Simulation summary

KCoTaS3 (P21/m) by DFT (r2SCAN) -> ω_p 1.45 eV, RMS Fermi velocity 3.18 ×10⁵ m/s, ρ_0 × λ 77.7 ×10⁻¹⁶ Ω m², ω_p,min 0.29 eV, maximum plasma energy ħω_p 2.21 eV, ρλ along the most favorable axis 35.7 ×10⁻¹⁶ Ω m²
Au₃Ge₂Sb₂ (C2/m, no. 12) by DFT (r2SCAN) -> germanium electric field gradient (V_zz) 8.68 ×10²¹ V/m², EFG asymmetry parameter η at the Ge site 0.33, abs(C_Q) for Ge 41.1 MHz, highest zero-field quadrupole resonance frequency of the Ge nuclei 6.80 MHz, antimony electric field gradient (V_zz) 8.96 ×10²¹ V/m², EFG asymmetry parameter η at the Sb site 0.17
Sr₂Pd₆As (C2/m, no. 12) by DFT (r2SCAN) -> ω_p 3.69 eV, RMS Fermi velocity 4.44 ×10⁵ m/s, ρ_0 × λ 17.5 ×10⁻¹⁶ Ω m², ω_p,min 3.20 eV, maximum plasma energy ħω_p 4.40 eV, ρλ along the most favorable axis 12.7 ×10⁻¹⁶ Ω m²
Sr₈PtIn₂ (C2/m, no. 12) by DFT (r2SCAN) -> mean Sr Bader volume 27.3 Å^3, mean Pt Bader volume 64.2 Å^3, mean In Bader volume 71.0 Å^3